Calculations on IrSe₅Y₇ in Cmc2₁ with r²SCAN+rVV10 yield a density of electronic states at εF of 0.39 per eV per atom.
With r2SCAN, we obtain for Cu₃Sn in P6₃/mmc a real part of the relative permittivity at 633 nm of -2.3 and an absorptive part ε2 of the complex permittivity for 633 nm light of 26.